Simulation summary

Compound  Symmetry  Case  Theory  Remark  Result
the reaction Al(CH3O)I* → Al(CH3O)* + I* on Al-terminated D023-ZrAl3(110)  -  -  harmonic transition-state theory on optB88-vdW//rev-vdW-DF2  the same calculation in rev-vdW-DF2 missed its lab check on barriers  log10(k$_{f}$/s⁻¹) at 200 °C 7.6; log10(k$_{f}$/s⁻¹) at 300 °C 8.4; log10(k$_{f}$/s⁻¹) at 400 °C 9.0; log10 of the reverse rate constant in s⁻¹ at 300 °C, per site at unit coverages 11.7
bixbyite In$_{2}$O$_{3}$(111) with a bridging hydroxyl coverage of 3.4 OH/nm²  -  reaction O-Sn(tBu)(NMe2)2* + H2O → O-Sn(tBu)(NMe2)(OH)* + HNMe2 (co-reactant's ligand exchange; following O-H* + Sn(tBu)(NMe2)3 → O-Sn(tBu)(NMe2)2* + HNMe2; the grafted Sn is bonded to one O of the surface), in-plane supercell area 1.78 nm²  ωB97M-V//r2SCAN+rVV10  not checked against measurements  adsorption energy of the reactant before it reacts (negative values mean binding) -0.74 eV; energy of reaction between isolated reactants and isolated products 0.17 eV; ΔE$_{rxn}$ from the separated reactants to the separated products, at the most favourable site found -0.16 eV; product-complex energy relative to the separated reactants (products adsorbed, not yet desorbed) -0.18 eV; E$_{des}$ of the gaseous product 0.35 eV
H-Si(110) surface with each top Si atom singly terminated  -  etch step (*Si)(*SiH)2SiH + H2O(g) + NH3(g) → (*Si)(*SiH)2Si(OH) + H2(g) + NH3(g) (H2O replacing H, with NH3 as the proton's relay), A$_{cell}$ = 1.25 nm²  HSE06-D3(BJ)//r2SCAN+rVV10  its k-points omit Γ, so the gap may be too wide  lowest unoccupied energy level of the slab relative to vacuum after the reaction step and removal of any gaseous product -3.11 eV
antipolar orthorhombic (Pbca) ZrO2 with La on 6.25% of the cation sites and W on 3.12% of the cation sites  -  stress-free, one quasi-random Zr29La2WO64 cell  r2SCAN+rVV10  -  effective coordination number of oxygen 3.3; mean interatomic distance from O to its bonded neighbors 2.144 angstrom
tetragonal PbTiO3  P4mm  Au on Pb's site, in the growth that favours it most, with chemical potentials relative to the elements of 0 eV for Au and -1.59 eV for Pb  r2SCAN with HSE06 band edges  not checked against measurements  formation energy E$_{f}$ of the defect with charge +1 for a Fermi level at the top of the valence band 1.35 eV; formation energy E$_{f}$ of the defect with charge -1 for a Fermi level at the top of the valence band 3.73 eV; formation energy for E$_{F}$ in the middle of the band gap 2.21 eV
InAs (111)B (clean, 2x2 reconstruction)  -  reaction GaCl3(g) → GaCl2* + Cl* (dissociative adsorption) at two atoms of one trimer (bare As and bare As), in-plane supercell area 1.92 nm²  r2SCAN+rVV10  -  TS distance between the Ga and As atoms that become bonded 2.61 angstrom; TS distance between the Cl and As atoms that become bonded 2.56 angstrom; R(Ga-Cl) in the transition-state geometry, bond broken 3.03 angstrom; lower limit of the transition-state imaginary frequency 121 cm^-1
tantalum(III) nitride  P$\bar{6}$m2, no. 187  cleavage fracture on a (10$\bar{1}$0) plane decorated with Cu_Ta substitutional defects, WC-type structure, 2.95 Cu per nm² or 1 per 4 primitive surface cells, neutral cell, cleaved between planes 1.70 Å apart, N-terminated on one side and Ta-terminated on the other  RPBE on rescaled r2SCAN geometries  not checked against measurements; may be of another magnetic state  change in the work of rigid separation from the pure host value, per copper atom -3.61 eV; rigid-block cohesive strength estimated at the separation of maximum traction in r2SCAN 37.5 GPa; relative shift of the maximum traction from the pure-crystal value, estimated at the opening of maximum traction in r2SCAN -32.2 %
SiMe3(NMe2) adsorbed on AlN(0001), with three F for every four top Al atoms  -  undissociated, 1.00 molecules/nm²  r2SCAN+rVV10  the slab has an unscreened polarization field; a bond of the surface opens  shortest C-Al bond length between adsorbate and surface 2.29 angstrom; shortest N-Al bond length between adsorbate and surface 2.08 angstrom; largest change in d(Si–N) from the free to the adsorbed molecule 0.172 angstrom; largest change in d(C–N) from the free to the adsorbed molecule 0.069 angstrom; largest change in d(Si–C) from the free to the adsorbed molecule -0.024 angstrom
bare (110) facet of GaAs  -  band of the symmetric C-H stretch of CH3 bonded to N (2 modes per cell) at the reacting site after the step SiMe3(NMe2) → SiMe3* + NMe2*, 1.4 nm² per periodic cell  rev-vdW-DF2  the product may have lower forms  bond length averaged over the stretching bonds 1.112 angstrom
Ti substituting for Cu at the Al-terminated θ-CuAl$_{2}$(001)/bilayer graphene coincidence interface  -  a single solute atom per 1.08 nm², 3:20 in-plane cell ratio, misoriented by 15°, graphene strained 3.5%/-0.4%  r2SCAN+rVV10  not checked against measurements; an idealized interface, with no sites tried inside the graphene; may depend strongly on the coverage  min E$_{seg}$ vs. substitutional solute in bulk CuAl$_{2}$ (E$_{seg}$ < 0: segregation favored) -0.32 eV
vitreous Si$_{2}$N$_{2}$O  -  reaction Si-O + CH3OH → Si-OCH3 + H-O of one molecule with one Si-O bond, single typical site: bond length 1.64 Å, Si under attack with 1 O and 3 N neighbors, departing O with 2 Si neighbors and a bond angle of 128°  PBE0-D3(BJ) on r2SCAN+rVV10 geometries  barely checked against measurements; a learned potential made the glass; other bonds change too; probably about 0.2 eV too low, to judge by coupled cluster on molecules; includes the molecule's move from another atom, where it may react more easily; the attacked bond doesn't fully break  energy barrier relative to the most stable pre-reaction complex at the bond 2.94 eV
Nd-doped, O-deficient tetragonal ZrO$_{2}$ (P42/nmc) with Nd on 6.25% of cation sites and compensating vacancies on 1.56% of O sites  -  on a (001) polar-phase template at -2% epitaxial strain, in its own energetically favored orientation, one Zr$_{30}$Nd$_{2}$O$_{63}$ quasirandom configuration  r2SCAN+rVV10  -  effective coordination number of neodymium 7.8; mean interatomic distance from Nd to its bonded neighbors 2.386 angstrom; effective coordination number of zirconium 6.7; mean interatomic distance from Zr to its bonded neighbors 2.149 angstrom; effective coordination number of oxygen 3.4; mean interatomic distance from O to its bonded neighbors 2.159 angstrom
amorphous In-Ga-Zn oxide (In:Ga:Zn = 2:1:2)  -  Zn atom (neighbours O at 1.90, 1.92 and 1.94 Å; nearest metal Zn at 2.77 Å; 2.52 Å from the defect) at an O vacancy (charge +2; the missing O was bonded to 2 In and 1 Zn; nearest metals In at 2.2 Å, In at 2.3 Å, Zn at 2.5 Å, Zn at 2.9 Å and Ga at 3.5 Å)  r2SCAN ΔSCF  not checked against measurements; a learned potential made the glass; without the cell's charged background, about 0.2 eV higher per unit of positive charge  Zn 2p core-level binding energy shift relative to the Zn average in the defect-free film 1.17 eV
CH$_{3}$CH(CH$_{3}$)OH(ads) → CH$_{3}$C(CH$_{3}$)OH(ads) + H(ads) on Ru(0001) at a C$_{2}$H$_{5}$ precoverage of 4.9 nm⁻²  -  slab cell with a surface area of 1.02 nm²  harmonic transition-state theory on RPBE//rev-vdW-DF2  the layer has a lower arrangement that the search missed; the search may have missed a lower arrangement of the layer; may be too fast, as any rise to the separated fragments isn't counted  log10 γ (reaction probability per gas-phase collision with the surface, no blocking by the layer, 300 °C) -26.2
surface reaction SiH$_{3}$F_ads → SiH$_{2}$F_ads + H_ads on NiSi(010) terminated by both Ni and Si atoms (axis convention b < a < c)  -  -  optB88-vdW//rev-vdW-DF2  not checked against measurements; a bond is so stretched that an adsorbate may be little more than its pieces  reaction energy with each species adsorbed separately -0.53 eV
gaseous B(SiH3)Cl2  -  name: dichloro(silyl)borane  G0W0@ωB97X-D3(BJ)//ωB97X-D3(BJ)  -  ionization energy of occupied level 1, counted from the highest, degenerate levels grouped 10.8 eV; ionization energy of occupied level 2, counted from the highest, degenerate levels grouped 11.9 eV; ionization energy of occupied level 3, counted from the highest, degenerate levels grouped 12.3 eV; ionization energy of occupied level 4, counted from the highest, degenerate levels grouped 12.8 eV; ionization energy of occupied level 5, counted from the highest, degenerate levels grouped 13.9 eV; ionization energy of occupied level 6, counted from the highest, degenerate levels grouped 15.0 eV
O_i point defect near the interface of a-HfO$_{2}$ on a-In$_{3}$GaZn$_{2}$O$_{8}$  -  within amorphous In$_{3}$GaZn$_{2}$O$_{8}$, 5.4 Å off interface 2, attached to 2 O in charge state q = +2, to 2 In and 1 Zn in charge state q = -2, electron chemical potential at the VBM of a-In$_{3}$GaZn$_{2}$O$_{8}$, O$_{2}$ molecules as reference  r2SCAN  one site in one model; its depth differs with its charge; not checked against measurements  formation energy (q = +2) 1.18 eV; formation energy (q = +1) 1.22 eV
Co(acac)3 adsorbed on Co/Si-terminated CoSi(100) precovered with 1.3 acac per nm²  -  1.56 nm² cell, acac: acetylacetonate  optB88-vdW//rev-vdW-DF2  the same calculation in rev-vdW-DF2 missed its lab check on clean surfaces; it binds differently on the clean surface  adsorption energy difference from the bare surface (positive if weaker) 1.11 eV
reaction NiCp(NO)* + O* → Ni(NO)* + cyclo[CH(O)CHCHCHCH]* on Ni(111)  -  -  RPBE//rev-vdW-DF2  the barrier may be too low, as DFT didn't follow the whole path; only an estimate, as no saddle converged  E$_{a}$ relative to separately adsorbed reactants 2.82 eV
O vacancy with added H near the interface of amorphous SiO$_{2}$ on β-Ga$_{2}$O$_{3}$($\bar{2}$01)  -  distance into β-Ga$_{2}$O$_{3}$ from interface 1: 1.0 Å  HSE06  one site in one model; shallow levels aren't counted; the passivant doesn't stay bonded at the defect; its depth differs with its charge  equilibrium charge state for E$_{F}$ at E$_{V}$ of β-Ga$_{2}$O$_{3}$ 3 e; most stable charge state q with Fermi level at the conduction-band minimum of β-Ga$_{2}$O$_{3}$ 1 e
the gas-phase reaction WOF4(NCMe) → WOF4 + MeCN  -  NCMe: acetonitrile  PBE0-D3(BJ)  this method missed its lab check  reaction entropy ΔS$_{r}$ (298 K, 1 bar) 139 J/(mol K)
NH$_{2}$/anatase TiO$_{2}$(001) adsorption system with a bare substrate  -  undissociated, 0.78 molecules/nm²  r2SCAN+rVV10  not checked against measurements; the real surface's reconstruction is left out; the surface is metastable, as it has a lower form; a bond of the surface opens  energy of adsorption, negative when adsorption is favorable -1.65 eV
[Hg(C$_{2}$H$_{8}$N$_{2}$)(H$_{2}$O)$_{3}$]²⁺ = [Hg(C$_{2}$H$_{8}$N$_{2}$)(OH)(H$_{2}$O)]⁺ + H$_{2}$O + H⁺ (aqueous)  -  ligand, in any protonation state: ethylenediamine  r2SCAN-D4/SMD//B3LYP-D4 with no outer waters and a literature proton hydration energy  the same calculation in ωB97M-V/SMD missed its lab check; the method's mean absolute error on like measurements is 4.0 log units  negative base-10 logarithm of the acid dissociation constant at 25 °C -0.2
a-InGaZnO (In:Ga:Zn = 3:1:1)  -  In atom (bonded to 5 O; to 6 O without the defect; 2.45 Å from the defect) at an O vacancy (charge +2; the missing O was bonded to 4 In; nearest metals In at 2.2 Å, In at 2.4 Å, In at 2.5 Å, In at 2.8 Å and Zn at 3.3 Å)  HSE06 on r2SCAN geometries  such values missed their lab check, which had only other elements; a learned potential made the glass; includes a lasting rearrangement of the glass  ¹¹⁵In quadrupolar coupling constant C_Q -240 MHz